HfTiSi2 (hafnium titanium silicide) (space group Pmn2_1, no. 31), +2% strain along the [100] axis, no transverse cell relaxation | DFT-PBEsol | mean distance to the nearest neighbour 2.536 Å | shortest distance from Hf to its first shell of neighbours 2.663 Å | longest distance from Hf to its first shell of neighbours 2.885 Å
InTaSe4 (indium tantalum selenide) (space group Cmmm, no. 65), lattice fixed to that of BiTaSe4 | DFT-PBEsol | mean distance to the nearest neighbour 2.634 Å | mean distance from the In site to its 6 nearest neighbours 2.799 Å
Ge2SSe, two-dimensional (2D) nanosheet, biaxial strain ε_∥ = -1.2% | DFT-PBE | mean distance to the nearest neighbour 2.468 Å | height between the outermost atoms 2.510 Å | shortest distance from S to its first shell of neighbours 2.403 Å | longest distance from S to its first shell of neighbours 2.510 Å
Hg5Se4Te (space group I-4m2), +2% uniaxial strain along [001], other dimensions held | DFT-PBEsol | mean distance to the nearest neighbour 2.695 Å | shortest distance from Te to its first shell of neighbours 2.807 Å | longest distance from Te to its first shell of neighbours 2.807 Å
FeNbO4 (space group Cmcm), on the lattice of FeVO4 | DFT-PBEsol | mean distance to the nearest neighbour 1.846 Å | mean distance from the Nb site to its 4 nearest neighbours 1.846 Å
In4Al2P3Sb2As (space group Cm, no. 8), lattice fixed to that of In4Ga2P3Sb2As | DFT-PBEsol | mean distance to the nearest neighbour 2.517 Å | mean distance from the Al site to its 4 nearest neighbours 2.471 Å
TaTiCN (space group P4/mmm, no. 123), +5.4% [001]/[100] shear strain | DFT-r2SCAN | mean distance to the nearest neighbour 2.179 Å | shortest distance from C to its first shell of neighbours 2.179 Å | longest distance from C to its first shell of neighbours 2.189 Å
GaAlAs2 (gallium aluminum arsenide) (space group R3m, no. 160), (0001)-plane biaxial strain: -2.4%, cell clamped out of plane | DFT-PBEsol | mean distance to the nearest neighbour 2.412 Å | shortest distance from Al to its first shell of neighbours 2.413 Å | longest distance from Al to its first shell of neighbours 2.437 Å
CaFCl (space group P63/mmc), +1.5% uniaxial strain along [1-100], other dimensions held | DFT-PBE | mean distance to the nearest neighbour 2.549 Å | shortest distance from F to its first shell of neighbours 2.281 Å | longest distance from F to its first shell of neighbours 2.288 Å
ZnGePAs (space group I2_12_12_1, no. 24), lattice fixed to that of ZnSnPAs | DFT-PBE | mean distance to the nearest neighbour 2.498 Å | mean distance from the Ge site to its 4 nearest neighbours 2.510 Å
rock salt SrTe, (111)-plane biaxial strain: -3.6%, cell clamped out of plane | DFT-PBEsol | mean distance to the nearest neighbour 3.225 Å | shortest distance from Te to its first shell of neighbours 3.225 Å | longest distance from Te to its first shell of neighbours 3.225 Å
Ti2Fe3Ga (space group P63/mmc), on the lattice of Zr2Fe3Ga | DFT-PBE (remark: doubtful) | mean distance to the nearest neighbour 2.600 Å | mean distance from the Ti site to its 16 nearest neighbours 2.968 Å
MnCoPt3Pd3 intermetallic (space group P-4m2, no. 115), lattice fixed to that of MnCoPt3Ni3 | DFT-PBE | mean distance to the nearest neighbour 2.638 Å | mean distance from the Pd site to its 12 nearest neighbours 2.647 Å
WO2 (tungsten oxide) (space group Cmc2_1, no. 36), lattice fixed to that of HfO2 | DFT-PBEsol | mean distance to the nearest neighbour 2.197 Å | mean distance from the W site to its 7 nearest neighbours 2.198 Å
K2InCoF6 (potassium indium cobalt fluoride) (space group Fm-3m, no. 225) | DFT-PBE (remark: doubtful) | mean distance to the nearest neighbour 2.283 Å | mean distance from the In site to its 6 nearest neighbours 2.255 Å
antiperovskite Sc3InN (space group Pm-3m), +1% biaxial strain in the (001) plane, other dimensions held | DFT-PBE | mean distance to the nearest neighbour 2.433 Å | shortest distance from Sc to its first shell of neighbours 2.235 Å | longest distance from Sc to its first shell of neighbours 2.258 Å